- tetragonal CaTiO3 [I4/mcm]: r2SCAN with the gap of HSE06, with independent particles maximum refractive index over all polarization directions at a wavelength of 450 nm 2.39
- Sr5Nb4O15 [P-3c1]: r2SCAN with the gap of HSE06, with independent particles maximum refractive index over all polarization directions at a wavelength of 450 nm 2.22
- SrAlSiN3 [Cc, #9]: r2SCAN with the gap of HSE06, with independent particles maximum refractive index over all polarization directions at a wavelength of 450 nm 2.20
- lanthanum gallium oxide (La3Ga5O12) [Ia-3d, #230]: r2SCAN with the gap of HSE06, with independent particles maximum refractive index over all polarization directions at a wavelength of 450 nm 1.98
- cubic BaSnO3 [Pm-3m]: r2SCAN with the gap of HSE06, with independent particles maximum refractive index over all polarization directions at a wavelength of 450 nm 2.13
- 1:2 ordered perovskite Ba3MgTa2O9, gap: own, wavelength: 450, height: 90: r2SCAN with the gap of VASP's r2SCAN, with independent particles maximum refractive index over all polarization directions at a wavelength of 450 nm 2.24
- κ-Ga2O3 [Pna21]: r2SCAN with the gap of HSE06, with independent particles maximum refractive index over all polarization directions at a wavelength of 450 nm 1.95
- ordered Ga0.5Al0.5N [Pmc21, #26]: r2SCAN with the gap of HSE06, with independent particles maximum refractive index over all polarization directions at a wavelength of 450 nm 2.21
- ordered In0.125Al0.875N [Cm, #8]: r2SCAN with the gap of HSE06, with independent particles maximum refractive index over all polarization directions at a wavelength of 450 nm 2.16
- alpha-PbO2-type SnO2 [Pbcn]: r2SCAN with the gap of HSE06, with independent particles maximum refractive index over all polarization directions at a wavelength of 450 nm 2.05
- 1:2 ordered perovskite Ba3MgNb2O9: r2SCAN with the gap of HSE06, with independent particles maximum refractive index over all polarization directions at a wavelength of 450 nm 2.21
- barium tungsten oxide (Ba3WO6) [Fm-3m, #225], gap: G0W0, wavelength: 450, height: 90: r2SCAN with the gap of G₀W₀@r2SCAN, with independent particles maximum refractive index over all polarization directions at a wavelength of 450 nm 2.08
- calcium gallium oxide (CaGa4O7) [C2/c, #15]: r2SCAN with the gap of HSE06, with independent particles maximum refractive index over all polarization directions at a wavelength of 450 nm 1.78